Crystal & Symmetry & Case & Method & Remark & Result \\
\hline
NiAl & Pm-3m & glide by [001] on the (110) slip plane, 3% compressive strain normal to the plane, including the work done against the constant normal stress & LDA on r2SCAN geometries & not checked against measurements & unstable stacking energy, atoms relaxed only perpendicular to the fault plane 1714 mJ/m² \\
SiC & P6$_{3}$mc & shear displacement of 1/3[-1100] across the (0001) slip plane, glide set of the 4H polytype, with 2×10²⁰ valence-band holes per cubic centimetre & LDA on r2SCAN geometries & not checked against measurements & unstable stacking energy, atoms relaxed only perpendicular to the fault plane 2970 mJ/m²; generalised stacking fault energy at complete slip, with relaxation restricted to the normal direction 17.6 mJ/m² \\